Computed values

* Mo$_{2}$TaRuSc$_{17}$O$_{36}$ [P1]: DFT-r2SCAN volume 11.3 Å³ per atom
* RuTeS [P2$_{1}$3], start: r²SCAN: GW (G0W0@r²SCAN) theoretical band gap 0.75 eV
* Ti5Ge4 [P63/mcm], compare: structure: BEEF-vdW against the same structure relaxed again energy in BEEF-vdW above the lower structure in its try's report 8 meV per atom
* ZnAg$_{2}$O$_{2}$ [P4$_{1}$2$_{1}$2]: DFT-HSE06 theoretical least direct gap 1.29 eV, theoretical band gap with spin-orbit coupling 1.27 eV, density 7.22 g/cm³, energy above competing phases 50 meV/atom
* HfGe$_{2}$ [Amm2]: DFT-r2SCAN theoretical band gap 0.00 eV [experimental value: HfGe2 (Cmcm): band gap 0 eV (a metal, no gap)]
* ErSnTe [P4/nmm]: DFT-PBEsol shear modulus 38 GPa, Young's modulus 94 GPa
* YBi3O6 [Ia-3]: DFT-r2SCAN net moment 0.00 μB per atom
* Ta$_{2}$O$_{5}$ [I4$_{1}$/amd]: DFT-r2SCAN theoretical band gap 2.80 eV [experimental value: Ta2O5 (phase not stated): band gap 4.0 eV (approximate)]
* TaCaSbO$_{6}$(010) slab [Pna2$_{1}$]: DFT-r2SCAN surface energy 1.16 J/m²
* TiGd$_{2}$O$_{5}$ [P2$_{1}$/c]: HSE06, of the electrons alone, at long wavelengths birefringence 0.114, refractive index 1.945
* VTi$_{2}$CN$_{2}$ [I4/mmm]: DFT-r2SCAN shear modulus 208 GPa, Young's modulus 500 GPa
* AlTi$_{2}$C [R$\bar{3}$m], neutral Al vacancy (V$_{Al}$): DFT-r2SCAN change of the net moment by a vacancy 4.04 μB
* Bi$_{2}$PbNi(103) slab [Pnma], ISPIN = 1: DFT-PBEsol surface energy 0.28 J/m²
* GaScTe$_{3}$ [R3m]: r²SCAN+rVV10 energy of formation -0.89 eV per atom
* AlRuLu$_{2}$ [P4/mmm]: DFT-r2SCAN volume 19.8 Å³ per atom
* ZrHfMgLi$_{2}$N$_{4}$ [R3m]: DFT-r2SCAN shear modulus 129 GPa, Young's modulus 307 GPa